| Compound | Space group | System | Method | r_min(W–P), charge state q = -1 [angstrom] | W off-site displacement, q = -1 [angstrom] |
|---|---|---|---|---|---|
| InAlP2 | P-4m2 | W on In's site | DD-RSH-CAM | 2.35 | 0.02 |